Computed values

At the r2SCAN+rVV10 level, Sn$_2$Mg$_2$AsP$_3$ [C2, monoclinic] shows a per-axis rms displacement of Mg atoms from equilibrium at 298 K of 0.115 Å, a per-axis rms displacement of Sn atoms from equilibrium at 298 K of 0.099 Å, a per-axis rms displacement of As atoms from equilibrium at 298 K of 0.103 Å and a per-axis rms displacement of P atoms from equilibrium at 298 K of 0.101 Å.
According to DFT-r2SCAN, perovskite LuGaO3 [Pnma] has a per-axis rms displacement of Lu atoms from equilibrium at 298 K of 0.064 Å, a per-axis rms displacement of Ga atoms from equilibrium at 298 K of 0.059 Å and a per-axis rms displacement of O atoms from equilibrium at 298 K of 0.072 Å.
According to DFT-r2SCAN, monoclinic HfO$_2$ has a per-axis rms displacement of Hf atoms from equilibrium at 298 K of 0.051 Å and a per-axis rms displacement of O atoms from equilibrium at 298 K of 0.070 Å.
At the DFT-r2SCAN level, intermetallic HfFeIrGa [F$\bar{4}$3m, cubic] shows a per-axis rms displacement of Hf atoms from equilibrium at 298 K of 0.055 Å, a per-axis rms displacement of Fe atoms from equilibrium at 298 K of 0.065 Å, a per-axis rms displacement of Ir atoms from equilibrium at 298 K of 0.056 Å and a per-axis rms displacement of Ga atoms from equilibrium at 298 K of 0.068 Å.
At the DFT-r2SCAN level, CuMnSnS$_4$ (copper manganese tin sulfide) [Imma, orthorhombic] shows a per-axis rms displacement of Cu atoms from equilibrium at 298 K of 0.111 Å, a per-axis rms displacement of Mn atoms from equilibrium at 298 K of 0.093 Å, a per-axis rms displacement of Sn atoms from equilibrium at 298 K of 0.091 Å and a per-axis rms displacement of S atoms from equilibrium at 298 K of 0.092 Å.
At the r2SCAN+U level, AlCr2VO6 [R3] shows a per-axis rms displacement of Al atoms from equilibrium at 298 K of 0.057 Å, a per-axis rms displacement of Cr atoms from equilibrium at 298 K of 0.051 Å, a per-axis rms displacement of V atoms from equilibrium at 298 K of 0.054 Å and a per-axis rms displacement of O atoms from equilibrium at 298 K of 0.063 Å.
At the DFT-r2SCAN level, Zn$_2$SeS [P3m1, trigonal] shows a per-axis rms displacement of Zn atoms from equilibrium at 298 K of 0.107 Å, a per-axis rms displacement of Se atoms from equilibrium at 298 K of 0.093 Å and a per-axis rms displacement of S atoms from equilibrium at 298 K of 0.092 Å.
At the DFT-r2SCAN level, La2YAgS5 [Cmc21] shows a per-axis rms displacement of Ag atoms from equilibrium at 298 K of 0.194 Å, a per-axis rms displacement of La atoms from equilibrium at 298 K of 0.092 Å, a per-axis rms displacement of Y atoms from equilibrium at 298 K of 0.087 Å and a per-axis rms displacement of S atoms from equilibrium at 298 K of 0.099 Å.
At the DFT-r2SCAN level, Al$_2$K$_2$Sb$_2$O$_7$ [P$\bar{3}$m1, trigonal] shows a per-axis rms displacement of K atoms from equilibrium at 298 K of 0.136 Å, a per-axis rms displacement of Al atoms from equilibrium at 298 K of 0.096 Å, a per-axis rms displacement of Sb atoms from equilibrium at 298 K of 0.099 Å and a per-axis rms displacement of O atoms from equilibrium at 298 K of 0.130 Å.
At the DFT-r2SCAN level, In2CrTeO8 [Cmmm] shows a per-axis rms displacement of In atoms from equilibrium at 298 K of 0.063 Å, a per-axis rms displacement of Cr atoms from equilibrium at 298 K of 0.060 Å, a per-axis rms displacement of Te atoms from equilibrium at 298 K of 0.052 Å and a per-axis rms displacement of O atoms from equilibrium at 298 K of 0.078 Å.
At the r2SCAN+rVV10 level, KTlBr$_4$ (potassium thallium bromide) [Pnna, orthorhombic] shows a per-axis rms displacement of K atoms from equilibrium at 298 K of 0.196 Å, a per-axis rms displacement of Tl atoms from equilibrium at 298 K of 0.186 Å and a per-axis rms displacement of Br atoms from equilibrium at 298 K of 0.216 Å.
According to DFT-r2SCAN, CaYAgSe$_3$ (calcium yttrium silver selenide) [P2$_1$/m, monoclinic] has a per-axis rms displacement of Ag atoms from equilibrium at 298 K of 0.136 Å, a per-axis rms displacement of Ca atoms from equilibrium at 298 K of 0.125 Å, a per-axis rms displacement of Y atoms from equilibrium at 298 K of 0.094 Å and a per-axis rms displacement of Se atoms from equilibrium at 298 K of 0.102 Å.